Simulation summary

At the r2SCAN on r2SCAN+rVV10 geometries level, a C atom (in a molecule with no bond to the surface; bonded to 3 H and C; one of 4 alike) of intact adsorbed SiH3(NiPr2) on silanol-terminated SiO$_2$ (α-cristobalite, (101) face) with 4.9 single ≡Si–OH sites per nm² (θ = 0.61 nm⁻²) shows a ground-state Bader charge of C of 0.05 e, a Bader charge of C with the core hole (hole charge included) of -1.10 e, an extra electrons in the adsorbate's Bader volumes with the core hole relative to the ground state (overestimate of charge transfer) of 0.04 and a max–min spread in initial-state C 1s chemical shifts among like atoms of 0.30 eV.